First-principles data

compound & space group & case & method & remark & result \\
\hline
MoW2NbSe8 & P-6m2 & - & r2SCAN+D3(BJ) & - & density of states within about 0.4 eV of the Fermi level 0.225 states/eV per atom \\
Pt3TeSe5 & P3m1 & Al substituting for Pt (site 2 of 3), 1 in 12 & r2SCAN+D3(BJ) & - & lattice constant a 3.783 Å; lattice constant c 15.53 Å; mean distance from the doped site to its 6 nearest neighbours 2.567 Å; change in volume per atom -0.185 % \\
ZnMgCl4 & C2/m & 2D form, 1 layer & DFT (LDA) & doubtful: it includes the strain energy of another functional's geometry & energy of formation -1.66 eV/atom \\
aluminum antimonide (AlSb) & Cmcm & (110) surface, 12.5 Å film & DFT (LDA) & - & density of states within about 0.2 eV of the Fermi level 0.447 states/eV per atom \\